Relaxed structures from a DFT study of a free-standing (-101) film of 8 cation layers cut from monoclinic (P21/c) Hf0.5Zr0.5O2; Hf and Zr in alternate planes, 1×2 cell, bare

They can include metastable forms, forms that only their symmetry keeps from distorting, and reference structures, such as a clean host or a free molecule. Many lattices were held, and may come from another functional. Learned potentials proposed many of the starting structures, and made any amorphous part.

A film (16 Hf, 64 O and 16 Zr atoms), relaxed in r2SCAN+rVV10:
96
Lattice="5.2088 0 0 0 13.4523 0 0 0 29.4" pbc="T T F"
O 5.127 2.797 6.992
O 5.127 9.524 6.992
O 1.249 5.906 7.647
O 1.249 12.632 7.647
O 3.988 6.216 7.922
O 3.988 12.942 7.922
Hf 0.161 1.059 7.953
Hf 0.161 7.785 7.953
Zr 5.162 4.458 8.092
Zr 5.162 11.184 8.092
O 2.03 1.348 8.679
O 2.03 8.075 8.679
Zr 2.482 6.033 9.398
Zr 2.482 12.76 9.398
O 1.4 4.059 9.532
O 1.4 10.785 9.532
O 4.681 1.878 9.561
O 4.681 8.605 9.561
O 3.869 4.386 9.758
O 3.869 11.113 9.758
Hf 2.79 2.528 10.125
Hf 2.79 9.254 10.125
O 0.613 6.227 10.492
O 0.613 12.953 10.492
O 3.094 0.502 10.939
O 3.094 7.228 10.939
Hf 0.195 4.324 11.416
Hf 0.195 11.05 11.416
O 1.253 2.397 11.55
O 1.253 9.123 11.55
Zr 4.967 0.843 11.81
Zr 4.967 7.569 11.81
O 3.943 2.85 11.892
O 3.943 9.576 11.892
O 1.824 4.593 12.59
O 4.446 5.598 12.634
O 1.824 11.319 12.59
O 4.446 12.324 12.634
Zr 2.379 2.583 13.399
Zr 2.379 9.309 13.399
O 1.303 0.625 13.451
O 1.302 7.351 13.451
O 3.835 1.067 13.753
O 3.835 7.793 13.753
Hf 2.785 5.878 13.856
Hf 2.785 12.604 13.856
O 0.709 2.827 14.57
O 3.314 3.925 14.606
O 0.709 9.554 14.57
O 3.314 10.651 14.606
Hf 0.173 0.863 15.29
Hf 0.173 7.589 15.29
O 1.231 5.659 15.404
O 1.231 12.385 15.404
O 3.921 6.11 15.708
O 3.921 12.836 15.708
Zr 4.974 4.144 15.807
Zr 4.975 10.87 15.807
O 1.812 1.132 16.533
O 1.812 7.858 16.533
O 4.4 2.148 16.551
O 4.4 8.874 16.551
O 1.337 3.883 17.33
Zr 2.367 5.89 17.297
O 1.337 10.61 17.33
Zr 2.367 12.616 17.297
O 3.837 4.341 17.657
O 3.837 11.067 17.657
Hf 2.794 2.38 17.784
Hf 2.794 9.106 17.784
O 0.624 6.145 18.386
O 0.625 12.871 18.387
O 3.282 0.45 18.597
O 3.282 7.176 18.597
Hf 0.189 4.163 19.113
Hf 0.189 10.889 19.113
O 1.245 2.244 19.385
O 1.245 8.97 19.385
O 3.983 2.643 19.653
O 3.983 9.369 19.653
Zr 5.058 0.668 19.849
Zr 5.058 7.395 19.849
O 1.975 4.553 20.02
O 1.974 11.278 20.022
O 4.534 5.371 20.512
O 4.533 12.098 20.512
Zr 2.523 2.37 21.123
Zr 2.522 9.096 21.123
O 1.373 0.508 21.308
O 1.373 7.235 21.308
Hf 2.763 5.658 21.414
Hf 2.764 12.383 21.414
O 3.815 0.87 21.556
O 3.815 7.597 21.555
O 2.691 3.903 22.407
O 2.692 10.629 22.408
